First-principles data

We ran hybrid DFT (HSE06) on a boron–fluorine defect pair (B_C–F_i) in 4H-SiC (space group P63mc) (ground-state structure at each charge state q) (remark: not checked against measurements) and found that its lowest principal elastic dipole moment at charge +1 and E_F = E_v (positive sign: defect expands the lattice) is 11.4 eV, its second-largest principal value of the elastic dipole tensor P_ij at q = +1 with the Fermi level at the valence band edge (positive sign for expansion) is 17.5 eV and its maximum principal elastic dipole, charge +1, E_F − E_VBM = 0 (positive for expansion) is 29.8 eV.

We ran hybrid DFT (HSE06) on scandium substituting for hafnium in HfO2 (space group Pca21) (ground-state structure at each charge state q) (remark: not checked against measurements) and found that its lowest principal elastic dipole moment at charge -1 and E_F = E_v (positive sign: defect expands the lattice) is -1.0 eV, its second-largest principal value of the elastic dipole tensor P_ij at q = -1 with the Fermi level at the valence band edge (positive sign for expansion) is 2.2 eV and its maximum principal elastic dipole, charge -1, E_F − E_VBM = 0 (positive for expansion) is 2.8 eV.